Task: estimate the HSE06 result for ClFeMoSe$_4$ (P4/nmm, No. 129).
Answer: total magnetic moment per atom 0.0 μB per atom

Task: estimate the LDA result for AgFeS$_2$ (P6$_3$/mmc, No. 194).
Answer: total magnetic moment per atom 0.2 μB per atom